DFT results

[DSH] chalcopyrite cadmium silicon arsenide: computed widest gap near the Fermi level = 1.487 eV, computed gap between filled and empty levels = 1.487 eV; vs experiment: band gap 1.6 eV
[LDA] potassium lithium tin telluride (K2Li2SnTe4) [Fmm2, #42], (110) surface, 13.0 Å film (remark: doubtful: it includes the strain energy of another functional's geometry): surface energy = 0.35 J/m2